Calculated properties

When trigonal cesium nonachlorodibismuthate (0001) (P321) (9.4 Å slab) is calculated with DFT-PBEsol, the nearest-neighbor distance averaged over all atoms is 2.862 Å, the separation of the film's two opposite outermost atomic planes is 6.211 Å and the minimum atomic pair distance r_min is 2.574 Å.